According to HSEsol, a (001)-cut slab of HfSnO4 (slab thickness of about 10 Å, surface indexed in the ordered cell) has a CBM depth below vacuum of 3.99 eV.

According to DFT-PBEsol, MgHgSe2 (space group C2/c, no. 15) has a cell volume per atom of 24.4 Å³/atom.

According to BLYP, Pt3Pd2Zn4 (11-20) (space group P-3m1, no. 164) (8.5 Å slab) (remark: doubtful: it includes the strain energy of another functional's geometry) has a surface energy per unit area of 0.91 J/m^2.

According to DFT (r2SCAN), magnesium-site sodium (site 2 of 2) in Mg3V2O8 (space group Cmce, no. 64) (1/6 substitution) has an a-axis length of 6.126 Å, a length of lattice vector b of 11.50 Å, a unit-cell edge length c of 8.389 Å, an average of the 6 shortest interatomic distances from the doping site of 2.274 Å and a lattice volume change on a per-atom basis of 3.336 %.

According to optPBE-vdW, a neutral gold vacancy in AuCu2In (space group I-4m2, no. 119) (36-atom cell, μi = μi(pure element)) (remark: doubtful: it includes the strain energy of another functional's geometry) has a defect formation energy of 0.53 eV.

At the DFT (r2SCAN) level, Ag3Cu2 (110) (space group I4/mmm, no. 139) (7.9 Å slab) shows a WF of 4.31 eV.

According to optPBE-vdW, Sr3CaAg8 (space group C2, no. 5) has a DOS within ~0.4 eV of EF of 0.395 states/eV per atom.

At the MACE-MPA-0 (machine-learned potential) level, yttrium-site titanium (site 1 of 3) in Y3Sc2In2N7 (space group R3m, no. 160) (1/9 substitution) shows an energy of substitution of 0.40 eV.